compound, symmetry, theory, orientationally averaged effective hole mass (harmonic average) [mₑ], Hill shear modulus [GPa], Young's modulus (Voigt–Reuss–Hill average) [GPa], elastic stiffness coefficient c11 [GPa], elastic stiffness coefficient c12 [GPa]
rhombohedral GaBN₂, "R3m, no. 160", DFT-PBEsol, 0.582, 134.4, 340.9, 386.4, 177.7